Compound  Symmetry  System  Functional  Remark  Result
dissociative electron attachment to gas-phase RuI(CO) yielding Ru(CO)⁻ + I  -  -  r2SCAN-D4//ωB97X-D3(BJ)  not checked against measurements; includes a large, rough spin-orbit shift; a ground state's spin is unsure  thermochemical threshold at 0 K 1.28 eV
In-Zn-O in the amorphous phase (In:Zn at. ratio 1:3)  -  O atom (bonded to 1 In and 3 Zn; 3.27 Å from the defect) at an O vacancy (charge 0; the missing O was bonded to 2 In and 2 Zn; nearest metals Zn at 1.6 Å, In at 2.0 Å, Zn at 2.2 Å, In at 2.6 Å and Zn at 2.7 Å)  LAK on r2SCAN geometries  such values missed their lab check; a learned potential made the glass; it may ionize in a larger cell; the sign means little, as η is near 1  C_Q (e²qQ/h) of ¹⁷O 2.12 MHz
InGaZnO4 in the amorphous state  -  O atom (bonded to 1 In, 2 Ga and 1 Zn; 3.21 Å from the defect) at interstitial H (charge -1; as H on metal; nearest metals Ga at 1.7 Å, Zn at 1.7 Å, Zn at 2.8 Å, Ga at 3.1 Å and Zn at 3.2 Å)  HSE06 on r2SCAN geometries  such values missed their lab check; a learned potential made the glass; usually not the lowest form at this charge  C_Q (e²qQ/h) of ¹⁷O -2.47 MHz
bare (-111) surface of monoclinic HfO2  -  etch step CHF3(g) → CF2 (near the surface, with no covalent bond to it) + F (on 1 Hf) + H (on 1 O) (CHF3 breaking its C-F bond), surface unit cell of 1.31 nm²  transition-state theory on rev-vdW-DF2//r2SCAN+rVV10  not checked against measurements; a lower path may exist  common logarithm of the reaction frequency per free site in s⁻¹ at 25 °C, gas supplied at 1 Torr -4.8; common logarithm of the reaction frequency per free site in s⁻¹ at 250 °C, gas supplied at 1 Torr -1.9; common logarithm of the reaction frequency per free site in s⁻¹ at 600 °C, gas supplied at 1 Torr -0.1; log10 of the rate constant (s⁻¹) from the adsorbed state at 25 °C -1.9; log10 of the rate constant (s⁻¹) from the adsorbed state at 250 °C 4.5; log10 of the rate constant (s⁻¹) from the adsorbed state at 600 °C 8.1
bcc Mo(110)/TaN(111)/bcc Mo(110) junction with 7 atomic layers of N-terminated rock-salt TaN  -  bottom-to-top order, 6:5:6 commensurate interface supercell (surface cells per layer), max. strain 0.9%, layer-to-layer twist of close-packed rows 19°, then 19°  r2SCAN + Landauer transport  this method missed its lab check on sharp joins of pure metals; an idealized interface  RA 3.16 fΩ m²; average electron reflection coefficient 78.8 %; Landauer conductance divided by cross-sectional area 0.2493 ×10¹⁵ S/m²
the gas-phase dissociative ionization e⁻ + Ru(Me-amd)(CO)2 → Ru(Me-amd)(CO)⁺ + CO + 2 e⁻  -  Me-amd: N,N'-dimethylacetamidinato  ωB97M-V//ωB97X-D3(BJ)  not checked against measurements; far from the other functionals  thermochemical threshold at 0 K 8.57 eV
decomposition of surface-bound Mo(PF3)2 to surface-bound Mo(PF3) and PF3 on silicon-terminated tetragonal MoSi2(112)  -  -  optB88-vdW//rev-vdW-DF2  this method puts whole depositions too far uphill  reaction energy with each species adsorbed separately 1.31 eV
Ru(CO)2(NH3)⁻ + CO dissociation channel of gas-phase Ru(CO)3(NH3)⁻  -  -  ωB97M-V//ωB97X-D3(BJ)  not checked against measurements  energy of dissociation at 0 K 1.61 eV
reaction Ru(Me-amd)(CO)2* → Ru(Me-amd)(CO)* + CO* on Al-terminated RuAl(100)  -  Me-amd: N,N'-dimethylacetamidinate  r2SCAN+rVV10//rev-vdW-DF2  the same calculation in rev-vdW-DF2 missed its lab check; the saddle has no imaginary mode on a rigid slab; the barrier may be too low, as DFT didn't follow the whole path  intrinsic activation energy of the surface step, from the adsorbed reactant 1.78 eV
NEt3 adsorbed on α-cristobalite SiO2(101) with 4.9 single silanols per nm²  -  undissociated, 0.61 molecules/nm²  RPBE-D3//r2SCAN+rVV10  the same calculation in r2SCAN+rVV10 missed its lab check  adsorption energy (negative if bound) -0.99 eV
hydroxylated α-Al2O3(0001), with 15.3 bridging OH per nm²  -  reaction O-H* + Hf(NEtMe)4 → O-Hf(NEtMe)3* + HNEtMe (first ligand exchange), 1.37 nm² cell  r2SCAN+rVV10  not checked against measurements  energy of adsorption before reaction, with negative values for bound states -1.30 eV; reaction energy at the most stable site found, from separated reactants to separated products -2.19 eV; reaction energy excluding product desorption (separated reactants to adsorbed products) -0.82 eV
the reaction hfac* + H2O* → Hhfac* + OH* on Cu(111)  -  Hhfac: hexafluoroacetylacetone (enol), hfac: hexafluoroacetylacetonate  harmonic transition-state theory on optB88-vdW//rev-vdW-DF2  the same calculation in rev-vdW-DF2 missed its lab check on barriers; a lower minimum lies just before the saddle  200 °C forward rate constant per site at unit coverages, log10(k/s⁻¹) 6.9; 300 °C forward rate constant per site at unit coverages, log10(k/s⁻¹) 7.5; 400 °C forward rate constant per site at unit coverages, log10(k/s⁻¹) 7.9
Si(100)-(2×1):H with one H bonded to each Si of every dimer  -  gain peak (mostly the antisymmetric deformation of CH3 bonded to N; the higher in wavenumber of 2 such) in the infrared difference spectrum (after less before, reacting groups only, field normal to the surface, 20 cm-1 line width) of the step Si-H* + Hf(NEtMe)4 → Si-Hf(NEtMe)3* + HNEtMe, 1.2 nm² supercell  r2SCAN+rVV10  not checked against measurements; this method's intensities are noisy on Si and Ge, and weak ones by twofold or more; the product may have lower forms  per-cell gain in infrared absorption intensity, given as that of one equally tall line 9.7 km/mol
gaseous trimethylphosphine (PMe3)  -  C atom (bonded to 3 H and P; one of 3 alike), molecule in vacuo  HSE06 ΔSCF on r2SCAN+rVV10 geometries  -  C 1s CEBE (vs. vacuum, calibrated to one measured line) 290.30 eV; C 1s chemical shift referenced to the carbon atom bonded to 4 H in the free CH4 molecule -0.54 eV
AlF/Mo(110)  -  1.12 nm² surface supercell  rev-vdW-DF2  not checked against measurements  mean adsorption energy per adsorbate at 0.9 per nm² (negative values mean binding) -2.54 eV; mean adsorption energy per adsorbate at 7.1 per nm² (negative values mean binding) -2.95 eV; mean adsorption energy per adsorbate at 10.7 per nm² (negative values mean binding) -2.97 eV; mean adsorption energy per adsorbate at 14.3 per nm² (negative values mean binding) -2.73 eV
amorphous In-Ga oxide (In:Ga = 1:2)  -  Ga atom (bonded to 5 O; to 4 O without the defect; 2.64 Å from the defect) at interstitial H (charge -1; as a hydroxyl; nearest metals Ga at 2.5 Å, In at 2.6 Å, Ga at 2.6 Å, In at 2.8 Å and Ga at 2.9 Å)  HSE06 on r2SCAN geometries  such values missed their lab check; a learned potential made the glass; metals trap two of the electrons, and in HSE06 such forms are almost never as stable as charge +1; includes a lasting rearrangement of the glass; the sign means little, as η is near 1  gallium-71 quadrupolar coupling C_Q -26.6 MHz
Ir (fcc) sigma-3 (111)[1-10] symmetric tilt grain boundary containing Ti  -  A = 0.77 nm² per solute  PBEsol  the same calculation in r2SCAN missed its lab check  min E_seg vs. substitutional solute in bulk Ir (E_seg < 0: segregation favored) -0.13 eV
an SnS-type monolayer of GeSe  -  at +2% strain along the armchair axis with the other axis held, in a form with the polar displacement turned along the zigzag axis, on the polar form's lattice  r2SCAN+rVV10  not checked against measurements; the gap closes away from the polar form, so it's sensitive to the k-mesh  energy relative to the polar phase 640.37 meV per 4-atom cell
gas-phase reaction Al(CH3)2I → Al(CH2)I + CH4  -  -  transition-state theory on r2SCAN-D4//PBE0-D3(BJ) with Lindemann falloff  the same calculation in ωB97M-V missed its lab check on main-group rates  log10 of the rate coefficient in s⁻¹ at 300 °C with N2 as bath gas at 100 Pa -15.7
O on N's site in a stack of amorphous ZrO2 between TiN(001) electrodes with 5.2 more O per nm²  -  in the electrode's outer plane at interface 1, at a site bonded to 5 Ti, 8.6×10¹³ per cm²  PBEsol  one site in one model; not checked against measurements  defect formation energy at the electrode Fermi level, referenced to O2 and N2 molecules -2.54 eV
BN  F-43m, cubic  substitutional In on the B site (In_B), charge-neutral  HSE06 (partly with r2SCAN force constants) + T-matrix  not checked against measurements; from a small supercell, whose images affect the defect strongly  frequency of resonant phonon scattering 5.3 THz
hexagonal La2O3  -  substitutional Ta on the La site (Ta_La)  r2SCAN with HSE06 band edges  spin-orbit coupling matters here, and is left out; less sure for a partly filled d or f shell; r2SCAN misplaces the host's 4f levels; a charge may not be stable; the host's gap may be too narrow  ε(3-/4-) − Ev 4.82 eV; Ec − ε(3-/4-) 0.46 eV
scission of chemisorbed SiHN(CH3)2 into adsorbed SiN(CH3)2 and adsorbed H on CsCl-type RuSi(110) with Ru/Si termination  -  -  rev-vdW-DF2  this method missed its lab check  intrinsic activation energy of the surface step, from the adsorbed reactant 0.40 eV
amorphous Si3N4 with 4.3 NH2 and 4.3 NH per 100 Å² of surface  -  methoxo(methyl)bis(methylcyclopentadienyl)hafnium adsorbed on a full inhibitor layer of acetic acid (bound by AcOH + NH2* → C2H3O2* + NH3; 4.3 per nm²), less one molecule per cell,, 1.16 nm² surface unit cell, gas-phase pressure of 10 Pa  transition-state theory on ωB97M-V//r2SCAN+rVV10  not checked against measurements; one patch of a glass that a learned potential made; the slab has a lower form; with estimated vibrations  log10(equilibrium coverage) of the molecularly adsorbed species at 250 °C, as a fraction of sites and with reactions neglected -4.0